[r2SCAN meta-GGA] diffusion of the pair of substitutional Co and a vacancy on Si sites along the (114)[1-10] symmetric tilt grain boundary in C11b MoSi2 (remark: not checked against measurements; may be too low, as the bulk's cell is small): defect segregation energy with respect to bulk MoSi2 (negative = bound) = -5.23 eV
[RPBE] diffusion of the pair of substitutional S and a vacancy on Si sites along the coincidence interface of tetragonal MoSi2(110) with bcc Ta(110), coincidence lattice with 3:7 surface cells, θ = 24.7°, ε(Ta) = 1.4%, -3.1% (remark: the same calculation in r2SCAN missed its lab check; an idealized interface): defect segregation energy with respect to bulk MoSi2 (negative = bound) = -1.31 eV